Task: estimate the PBEsol result for the (100) surface of Mg2ScCu (I4/mmm) (4.5 Å film).
Answer: surface energy per unit area 1.10 J/m2

Q: What does r²SCAN+SOC give for Sn substituting for Al in Co2AlSi2 (P-3m1) (1 in 9)?
A: The ΔE$_{sub}$ is 2.28 eV.

Task: estimate the PBEsol result for MgLaAu2Zn2 (C2/m).
Answer: atomic volume 19.9 Å³/atom

Q: What does LDA give for the (010) surface of BaZn2Sb2 (Pnma) (9.0 Å film)?
A: The E$_{vac}$ − E$_{CBM}$ is 2.86 eV.

Task: estimate the r²SCAN+D3(BJ)-ATM result for monoclinic Ac$_2$Li$_6$As$_3$P (Cm, monoclinic) (remark: doubtful).
Answer: electron band mass 0.33 mₑ

Q: What does MACE-MPA-0 (machine-learned potential) give for tetragonal Ir$_5$Cr$_4$V (P4/mmm, tetragonal)?
A: The second-order elastic constant C$_{44}$ is 169.2 GPa and the Poisson's ratio (Hill) is 0.246.

Task: estimate the WC result for the (100) face of monoclinic Ga$_2$InP$_3$ (C2, monoclinic) (17.7 Å thick layer).
Answer: ionization energy 5.16 eV

Task: estimate the PBEsol result for orthorhombic Al$_2$PdPtBa (Cmme, orthorhombic).
Answer: a-axis length 6.275 angstrom, lattice constant b 6.351 angstrom and lattice constant c 10.30 angstrom